Computed values

PET-OMAD-S (machine-learned potential) gives orthorhombic CaZrO3 in Pnma (+1.6% uniaxial strain along [010], other dimensions held) a strain energy of 2.712 meV per atom and a stress along the uniaxial loading direction (positive for tension) of 4.193 GPa.
r2SCAN meta-GGA predicts that C13H11Br2N2Sb in #8 (biaxially strained by +1% in the (001) plane) has a strain energy of 0.115 meV per atom and a half-trace of the in-plane stress tensor (compression negative) of 0.088 GPa.
SG4 gives PbSe5Sn4 in #87 (+1.2% axial strain in the [100] direction) a strain energy of 1.066 meV per atom and a stress along the uniaxial loading direction (positive for tension) of 1.090 GPa.
GGA-PBEsol gives Al3As2B4P5 in #44 (biaxially strained by +0.75% in the (010) plane) a strain energy of 1.326 meV per atom and a half-trace of the in-plane stress tensor (compression negative) of 1.854 GPa.
r2SCAN meta-GGA predicts that β-NOTa in #14 (sheared by +1.5% between the [001] and [010] axes) has a strain energy of 0.860 meV per atom and a τ of 1.720 GPa.
PET-MAD-S 1.6 (machine-learned potential) predicts that O8Pb2Zr3 in #12 (biaxially strained by +1% in the (010) plane) has a strain energy of 1.159 meV per atom and a half-trace of the in-plane stress tensor (compression negative) of 1.147 GPa.
non-SCC DFTB (tight binding) gives beta-cristobalite silica in #122 (sheared by +2.25% between the [100] and [001] axes) a strain energy of 0.568 meV per atom and a τ of 0.584 GPa.
MACE-MPA-0 (machine-learned potential) gives BCo2Fe in #62 (biaxially strained by -1% in the (100) plane) a strain energy of 1.830 meV per atom and a half-trace of the in-plane stress tensor (compression negative) of -3.019 GPa.